DFT results

Task: estimate the r²SCAN result for a Zn atom (bonded to 4 O; 3.22 Å from the defect) at interstitial H (charge -1; as a hydroxyl; nearest metals Zn at 2.4 Å, Ga at 2.5 Å, Zn at 2.6 Å, In at 2.8 Å and In at 3.0 Å) in amorphous indium gallium zinc oxide with an atomic ratio of In:Ga:Zn = 5:1:6 (remark: such values missed their lab check; a learned potential made the glass; it may ionize in a larger cell; metals trap two of the electrons, and in HSE06 such forms are almost never as stable as charge +1).
Answer: QCC C_Q for Zn-67 28.6 MHz and ηQ 0.43

Task: estimate the HSE result for Co on Si's site in 4H-SiC (P63mc) (4H polytype, charge 0, spin 1/2, on the hexagonal site of Si, about Cs symmetry, nucleus: C with 4 Si at 1.87 to 1.89 Å, 4.76 Å from the atom with the most spin) (remark: may be spin-contaminated).
Answer: principal ¹³C hyperfine coupling constant of smallest magnitude 5.02 MHz, principal ¹³C hyperfine coupling constant of intermediate magnitude 5.09 MHz, A(¹³C) principal value (largest in magnitude) 7.64 MHz and part of the ¹³C hyperfine constant a_iso due to core-electron spin polarization -0.55 MHz

Q: What does r²SCAN give for V_Cu-mediated Pd_Cu diffusion in fcc copper (path: the lowest for long-range travel)?
A: The Em is 0.95 eV.

Task: estimate the HSE06 on r²SCAN geometries result for an O atom (bonded to 2 In and 2 Zn; 3.42 Å from the defect) at interstitial H (charge -1; as a hydroxyl; nearest metals Ga at 2.3 Å, Ga at 2.4 Å, Zn at 2.4 Å, In at 2.6 Å and Zn at 2.7 Å) in amorphous InGaZnO4 (remark: such values missed their lab check; a learned potential made the glass; it may ionize in a larger cell; metals trap two of the electrons, and in HSE06 such forms are almost never as stable as charge +1; includes a lasting rearrangement of the glass).
Answer: ¹⁷O quadrupolar coupling constant C_Q 3.45 MHz